| Formula | Symmetry | Theory | Remark | Result |
|---|---|---|---|---|
| Mn6STe5 | R32, #155 | MS1 | not the ground state; doubtful: it relaxed to a cell whose proportions differ from the given one's by over 8% | density of states within about 0.4 eV of the Fermi level 0.311 states/eV per atom; spin polarisation near the Fermi level 2.12 %; largest spin moment on one atom 4.442 μB |
| MnRhCoAl | F-43m | DFT (PBEsol) | - | net magnetic moment 1.01 μB per atom |